DFT results

Formula & Symmetry & Theory & Remark & Mixing enthalpy with respect to Pm-3m RbAu and Pm-3m LiAu [meV atom⁻¹] \\
\hline
Au$_3$Li$_2$Rb & P-3m1, #164 & r2SCAN+SOC & doubtful: the cell and its end members may not have kept one structure & 78.45 \\